DFT results

PBE0-D3(BJ)//ωB97X-D3(BJ) predicts that the gas-phase dissociative ionization e⁻ + BCl3(py) → BCl3 + pyridine⁺ + 2 e⁻ (py: pyridine) (remark: not checked against measurements) has a thermochemical threshold energy at 0 K of 10.11 eV.
harmonic transition-state theory on optB88-vdW//rev-vdW-DF2 predicts that *CH3CH2CHC → *CH3CHCHC + *H on the Al/Ni-terminated NiAl(110) facet (remark: the same calculation in rev-vdW-DF2 missed its lab check on barriers) has a log10 of the forward rate constant in s⁻¹ (200 °C) of 1.7, a log10 of the forward rate constant in s⁻¹ (300 °C) of 3.6, a log10 of the forward rate constant in s⁻¹ (400 °C) of 4.9 and a log10 of the backward rate constant in s⁻¹ (300 °C, per site at unit coverages) of 6.7.
optB86b-vdW predicts that a 5-layer stack of WS2 in AbA BcB CaC BcB AbA stacking (stacking listed bottom to top, anions in uppercase) (remark: not checked against measurements) has a theoretical band gap of 1.11 eV.
r2SCAN with semicore states gives a Zn atom (bonded to 4 O at 1.92 to 2.11 Å) (the higher in coupling of 2 such) in non-crystalline In-Zn oxide of metal composition In:Zn = 1:2 (no defects, quench #1) (remark: such values missed their lab check; a learned potential made the glass) a quadrupole coupling C_Q of ⁶⁷Zn of 17.3 MHz.
r2SCAN meta-GGA gives an In atom (bonded to 5 O; to 6 O without the defect; 3.93 Å from the defect) at interstitial H (charge -1; as H on metal; nearest metals Ga at 1.6 Å, Zn at 1.8 Å, Ga at 2.9 Å, In at 3.0 Å and Ga at 3.2 Å) in a-InGaZnO4 (remark: such values missed their lab check, which had only other elements; a learned potential made the glass; usually not the lowest form at this charge) a quadrupole coupling C_Q of ¹¹⁵In of -192 MHz and a field-gradient asymmetry η of 0.77.
HSE06 hybrid DFT predicts that the H_i–F_i pair in monoclinic zirconium oxide (charge +1, spin 1/2, about C1 symmetry, nucleus: Zr with 7 O at 2.05 to 2.28 Å, 4.29 Å from the atom with the most spin) (remark: the isotropic part is numerically unsure by about 3 MHz; the isotropic part lacks core polarization) has a principal ⁹¹Zr hyperfine value (smallest in size) of -6.53 MHz, a principal ⁹¹Zr hyperfine value (middle in size) of -6.62 MHz and a principal ⁹¹Zr hyperfine value (largest in size) of -15.0 MHz.
HSE06 on r2SCAN geometries (VASP) gives the H interstitial at the (6,2) double Shockley stacking fault on the (0001) plane in silicon carbide (SiC) (space group P63mc) (4H polytype, Zhdanov stacking sequence running towards the silicon face, in the +1 charge state) (remark: not checked against measurements; a relaxation didn't converge; uncertain by about 0.01 eV from the potential step across the fault) a segregation energy (on the lowest site in or beside the fault, negative if bound, from the side of the polar fault on which the guest's energy is lower) of 0.001 eV.
rev-vdW-DF2 gives Mo in place of one Ir atom 0.8 Å below the Si-terminated IrSi(011) surface (axes b < a < c) a height of Mo above the clean surface's top atoms of -0.86 Å, a displacement of Mo from the lattice site of 0.21 Å, a distance from Mo to the nearest Si of 2.47 Å, a distance from Mo to the nearest Ir of 2.67 Å, a Bader charge of Mo of 0.53 e and a largest displacement of a host atom of 0.34 Å.
transition-state theory on ωB97M-V//r2SCAN+rVV10 gives (tert-butyl)phosphine adsorbed on amorphous Si3N4 with 4.3×10¹⁴ cm⁻² NH2 and 4.3×10¹⁴ cm⁻² NH (1.16 nm² supercell, gas pressure 10 Pa) (remark: not checked against measurements; one patch of a glass that a learned potential made; the slab has a lower form) a log10 of the equilibrium fractional coverage by the intact molecule, ignoring reactions (250 °C) of -7.3.
r2SCAN meta-GGA predicts that an O atom (bonded to 1 In, 2 Ga and 1 Zn; to 1 In, 1 Ga and 1 Zn without the defect; 3.87 Å from the defect) at interstitial H (charge -1; as a hydroxyl; nearest metals Ga at 2.3 Å, Zn at 2.6 Å, Ga at 2.7 Å, Zn at 2.9 Å and Zn at 3.3 Å) in amorphous InGaZnO_x (In/Ga/Zn molar ratio 1/3/2) (remark: not checked against measurements; a learned potential made the glass; metals trap two of the electrons, and in HSE06 such forms are almost never as stable as charge +1; without the cell's charged background, about 0.2 eV higher per unit of positive charge; with the core hole its sign may differ) has an initial-state O 1s binding-energy shift (relative to its element's mean in the defect-free film) of 0.30 eV and an initial-state O 1s binding-energy shift (relative to the same atom without the defect) of 0.25 eV.
transition-state theory on HSE06-D3(BJ)//r2SCAN+rVV10 gives the reaction O-H* + Mo(NtBu)2(NMe2)2 → O-Mo(NtBu)2(NMe2)* + HNMe2 (Mo(NtBu)2(NMe2)2 = bis(tert-butylimido)bis(dimethylamido)molybdenum) at a full inhibitor layer of acetylacetone (enol) (bound by Hacac + OH* → C5H7O2* + H2O; 3.6 per nm²), less one molecule per cell, on amorphous Al2O3 with 7.2 OH per nm² (1.11 nm² cell, gas at 10 Pa) (remark: not checked against measurements; a lower path may exist; crowded by its periodic images; one patch of a glass that a learned potential made; the slab has a lower form; with estimated vibrations) a log10 of the net rate per site in s⁻¹, ignoring competing reactions (150 °C) of -20.4, a log10 of the net rate per site in s⁻¹, ignoring competing reactions (250 °C) of -17.9 and a log10 of the net rate per site in s⁻¹, ignoring competing reactions (350 °C) of -16.2.
r2SCAN meta-GGA predicts that an O atom (bonded to 1 In and 2 Ga; 2.96 Å from the defect) at an O vacancy holding two H (charge 0; as two H on metals; the missing O was bonded to 1 In, 2 Ga and 1 Zn; nearest metals Zn at 1.9 Å, Ga at 2.0 Å, In at 2.2 Å, Ga at 3.0 Å and Ga at 3.2 Å) in amorphous InGaZnO_x (In/Ga/Zn molar ratio 1/2/1) (remark: such values missed their lab check; a learned potential made the glass; includes a lasting rearrangement of the glass) has a quadrupole coupling C_Q of ¹⁷O of 4.37 MHz and a field-gradient asymmetry η of 0.35.
HSE06 ΔSCF on r2SCAN+rVV10 geometries predicts that a Cl atom (in C3H7Cl3MoO; bonded to Mo; accepting an H bond from O; one of 3 alike) of the adsorbed product of the step O-MoCl4* + iPrOH → O-MoCl3(OiPr)* + HCl (earlier: MoCl5 binds at O-H and loses Cl as HCl) on (101) surface of α-cristobalite SiO2 with a single-silanol density of 4.9 nm⁻² (adsorbed at an areal density of 0.61/nm²) (remark: not checked against measurements; the product may have lower forms) has a core-level Cl 2p3/2 binding-energy shift (relative to Cl bonded to H in gaseous HCl) of -2.91 eV.
optB88-vdW//rev-vdW-DF2 gives Ta(HN(CH3)2)(N(CH3)2)4(NH2) adsorbed on N-terminated ε-TaN(10-11) (remark: the same calculation in rev-vdW-DF2 missed its lab check) a formation energy (against Ta(s), CH4(g), NH3(g) and H2(g)) of 4.60 eV.
r2SCAN-D4//ωB97X-D3(BJ) gives gaseous WO2(NEtMe)2 (name: bis(ethylmethylamido)dioxotungsten) (remark: not checked against measurements) a vertical ionization energy of 7.82 eV, an adiabatic ionization energy of 7.70 eV, an adiabatic electron affinity of 0.37 eV and an anion vertical detachment energy of 1.31 eV.
r2SCAN+rVV10 predicts that an inhibitor layer of FC6H4NH2 (bound by FC6H4NH2 → C6H5NF* + ½ H2) on clean (0001) facet of Ru (0.6 molecules per nm² in a 1.57 nm² surface cell) has a work function of 4.66 eV.
RPBE//r2SCAN+rVV10 predicts that the reaction C (adatom) + Ge (top layer) → C (top layer) + Ge (adatom) (an adatom's exchange into the top layer) on adsorbate-free Ge(001)-(2×1) (2.56 nm² surface cell) (remark: not checked against measurements) has a reaction energy of -0.97 eV.
DD-PBE0 predicts that F on O's site in amorphous In-Ga-Zn oxide (In:Ga:Zn = 1:1:2) (at an O site originally bonded to Zn at 1.98 Å, In at 2.11 Å, Zn at 2.13 Å, In at 2.21 Å, Fermi level at the conduction band minimum, against ½F2 and ½O2) (remark: a learned potential made the glass; not checked against measurements; one site in one model) has a formation energy (charge +1) of -0.29 eV and a formation energy (charge -1) of 1.11 eV.
rev-vdW-DF2 predicts that an ordered monolayer of the alkene C20H40 (Si-H* + R-CH=CH2 → Si-CH2CH2R*, R = octadecyl) on H–Si(111) (one H on each surface Si) (surface density 3.91 molecules per nm², 2 in each cell) (remark: this kind of calculation missed its lab check) has a monolayer thickness (from the uncoated surface's top atom to the molecules', not counting H) of 17.6 Å.
a mean-field microkinetic model on r2SCAN+rVV10//rev-vdW-DF2 (worse than guessing on published processes) predicts that the thermal ALD cycle IrH(PF3)4 / purge / N2H4 / purge for Ir on Ir(111) (doses: 10 Pa for 2 s then 100 Pa for 10 s, with 5 s purges) (remark: this model missed its lab check; unlimited, CVD-like growth from an endless supply of gas) has a net Ir growth per cycle (100 °C) of 0.20 atoms/nm².
TASK gives a near-interface V_Si in the Si(001)/SiO2 system, interface model 3 (3.3 Å on the Si side of interface 2, site bonded to 4 Si atoms) (remark: one site in one model; a nearby site is lower; a lower state of another sort isn't counted; the defect moves or rebonds away from this site; includes a wider rearrangement of the stack; the same calculation in HSE06 missed its lab check) an effective correlation energy U (charge -1) of -0.68 eV.
one-shot HSE06 on r2SCAN+rVV10 orbitals and geometries gives a freestanding (101)-oriented HfO2 thin film 6 cation layers thick, cut from the ferroelectric orthorhombic Pca2_1 phase (polar along c, added OH⁻/H⁺ ion pairs at 1 per 36 Å² cell, anion on the positive face and cation on the negative) (remark: this method missed its lab check; sensitive to the arrangement of H; the k-mesh can miss a band edge) an ionisation energy (from the bulk band edge, polarization's positive face) of 7.13 eV and an ionisation energy (from the bulk band edge, polarization's negative face) of 7.01 eV.
r2SCAN meta-GGA gives one hydrogen atom introduced into the amorphous TiSi structure (average over simulation cells, zero-point energy not included) (remark: not checked against measurements; a learned potential made the glass) a solution energy at the most stable site (per atom, from H2 gas) of -0.50 eV.
r2SCAN meta-GGA predicts that Vac_O in wurtzite zinc(II) oxide (charge 0, atom: O with 4 Zn at 1.96 to 1.98 Å, 5.2 Å from the defect) (remark: the vacancy's electrons may be shared out unevenly) has a Bader charge of O (ground state) of -1.27 e and a change in the Bader charge of O (from the perfect crystal) of 0.00 e.
r2SCAN + T-matrix and Boltzmann transport predicts that In_Be in wurtzite beryllia (charge state -1, free-carrier scattering neglected, defect concentration 1 × 10²⁰ cm⁻³, directionally averaged) (remark: this method missed its lab check on dopants that give free carriers; the defect's scattering is probably a little low) has a lattice thermal conductivity at 300 K (with only the defect's force-constant change) of 129 W/(m K).
r2SCAN meta-GGA predicts that the Lu adatom on the Lu-terminated (010) surface of CrB-type LuSi (unreconstructed surface, lowest-energy termination) (remark: not checked against measurements; uses lower magnetic states in which it wasn't relaxed; this ideal face wouldn't be stable in equilibrium) has an effective formation energy (against the bulk, stoichiometric crystal at 300 °C) of 2.38 eV.
ωB97X-D3(BJ) gives gaseous IrCp(CO)(N2) (name: carbonyl(cyclopentadienyl)(dinitrogen)iridium) a zero-point energy of 2.784 eV.
LAK on r2SCAN geometries predicts that a Zn atom (neighbours O at 1.87, 1.97, 2.01, 2.24 and 2.34 Å; nearest metal Ga at 2.84 Å; 3.97 Å from the defect) at interstitial H (charge 0; as H on metal; nearest metals Zn at 1.8 Å, Zn at 1.9 Å, Zn at 2.8 Å, Zn at 3.1 Å and Ga at 3.3 Å) in non-crystalline Ga-Zn oxide of metal composition Ga:Zn = 2:1 (remark: a learned potential made the glass; this form is never the stable one in HSE06) has a net s spin on the atom (in its PAW sphere) of 0.005 electrons, a net p spin on the atom (in its PAW sphere) of 0.005 electrons and a net d spin on the atom (in its PAW sphere) of 0.011 electrons.
PBE0-D3(BJ)//ωB97X-D3(BJ) gives the gas-phase dissociative ionization e⁻ + Ga(MeCp)Me → Ga(MeCp)⁺ + CH3 + 2 e⁻ (remark: not checked against measurements) a thermochemical threshold energy at 0 K of 8.12 eV.
r2SCAN on r2SCAN+rVV10 geometries gives a surface Ti atom (bonded to 7 Si, and to O and N of the adsorbate; 0.1 Å above the adsorbate-free surface's top heavy atom) beside intact adsorbed N2O on clean C54-TiSi2(001) (adsorbed at an areal density of 0.64/nm²) (remark: the thin slab distorts; the surface is metastable, as it has a lower form; at best metastable, as a reacted form is lower) a Bader charge of Ti (ground state) of 1.46 e and a Bader charge of Ti (with the core hole, counting its charge) of 1.06 e.
LAK ΔSCF on r2SCAN geometries predicts that a Mo atom (bonded to 10 Mo at 2.59 to 3.26 Å and 2 Hf at 2.96 to 3.55 Å; in the electrode's outer plane) in a stack of monoclinic HfO2(010) between Mo(110) electrodes (remark: atoms' shifts narrowly missed their lab check; one small model of the interface) has a core-level Mo 3d5/2 binding energy (from the Fermi level, calibrated to one measured line) of 227.83 eV and a core-level Mo 3d binding-energy shift (relative to the mean line inside the electrode) of -0.35 eV.
r2SCAN meta-GGA gives F_O in amorphous In-Ga-Zn-O (In:Ga:Zn = 5:1:6) (O site, d(O–Zn) = 1.94, 1.97, 2.03 Å and d(O–In) = 2.10 Å in the defect-free cell) (remark: a learned potential made the glass; not checked against measurements; one site in one model) a reaction energy of filling the O vacancy (negative if favourable) (from ½F2, charge 0 when empty and +1 when filled, Fermi level at the conduction band minimum) of -5.30 eV and a reaction energy of filling the O vacancy (negative if favourable) (from ½F2, charge +2 when empty and +1 when filled, Fermi level at the conduction band minimum) of -4.22 eV.